Computed values

Crystal & System & Functional & Remark & Gibbs energy of the reactant complex relative to the separated reactants (25 °C) [kJ/mol] & Gibbs energy of the transition state relative to the separated reactants (2 Ge-O bonds form, Ge-Ge breaks, O-Cl breaks and H transfer, 25 °C) [kJ/mol] & Gibbs energy of the product complex relative to the separated reactants (25 °C) [kJ/mol] \\
\hline
GeH2(GeH3)-GeH3 + HOCl reaction in water (Ge–Ge bond oxidation, Ge cluster model) & concerted oxidation with 3 additional explicit waters, etchant concentration 1 mol L⁻¹ & ωB97M-V/C-PCM//B3LYP-D4 & this method missed its lab check & 41.0 & 155.2 & -254.2 \\